Formula	Case	Functional	Remark	Result
bare Cu(111)	ordered monolayer of the phosphonic acid C11H26NO3P (R-PO(OH)2 → RPO3H* + ½ H2, R = 11-aminoundecyl), 4.55 molecules per nm², 1 per cell	rev-vdW-DF2	not checked against measurements	reaction energy per molecule (from the uncoated surface and the gas, negative if favourable) -2.25 eV; reaction energy per area (from the uncoated surface and the gas, negative if favourable) -10.2 eV/nm²; work function of the uncoated surface 5.06 eV
clean (001) surface of monoclinic HfO2	ordered monolayer of the sulfonic acid C4H10O3S (R-SO3H → RSO3* + H*, R = butyl, H* on a surface anion), Γ = 3.79 molecules nm⁻², 1/cell	r2SCAN+rVV10 on rev-vdW-DF2 geometries	not checked against measurements	reaction energy per molecule (from the uncoated surface and the gas, negative if favourable) -3.43 eV
bare W(110)	ordered monolayer of the phosphonic acid C6H7O3P (R-PO(OH)2 → RPO3H* + ½ H2, R = phenyl), 3.54 molecules per nm², 1 per cell	optB88-vdW on rev-vdW-DF2 geometries	not checked against measurements	reaction energy per molecule (from the uncoated surface and the gas, negative if favourable) -3.23 eV
bare α-Al2O3(0001) slab	ordered monolayer of the carboxylic acid C3H6O2 (R-COOH → RCOO* + H*, R = ethyl, H* on a surface anion), Γ = 2.56 molecules nm⁻², 1/cell	r2SCAN+rVV10 on rev-vdW-DF2 geometries	not checked against measurements	reaction energy per molecule (from the uncoated surface and the gas, negative if favourable) -2.47 eV
clean Mo(110)	ordered monolayer of the phosphonic acid C10H6F17O3P (R-PO(OH)2 → RPO3H* + ½ H2, R = 1H,1H,2H,2H-perfluorodecyl), Γ = 2.86 molecules nm⁻², 1/cell	optB88-vdW on rev-vdW-DF2 geometries	not checked against measurements	reaction energy per molecule (from the uncoated surface and the gas, negative if favourable) -3.93 eV
clean Co(0001)	ordered monolayer of the alkyne C14H26 (R-C≡CH → RCC* + ½ H2, R = dodecyl), Γ = 4.76 molecules nm⁻², 1/cell	optB88-vdW on rev-vdW-DF2 geometries	not checked against measurements	reaction energy per molecule (from the uncoated surface and the gas, negative if favourable) -3.21 eV
clean Ru(0001)	ordered monolayer of the carboxylic acid C5H10O2 (R-COOH → RCOO* + ½ H2, R = butyl), Γ = 5.29 molecules nm⁻², 1/cell	BEEF-vdW on rev-vdW-DF2 geometries	not checked against measurements	reaction energy per molecule (from the uncoated surface and the gas, negative if favourable) -1.18 eV; work function of the uncoated surface 5.23 eV
TiO2(101) (anatase, clean surface)	ordered monolayer of the phosphonic acid C18H39O3P (R-PO(OH)2 → RPO3H* + H*, R = octadecyl, H* on a surface anion), Γ = 2.58 molecules nm⁻², 1/cell	rev-vdW-DF2	not checked against measurements	reaction energy per molecule (from the uncoated surface and the gas, negative if favourable) -3.66 eV; reaction energy per area (from the uncoated surface and the gas, negative if favourable) -9.4 eV/nm²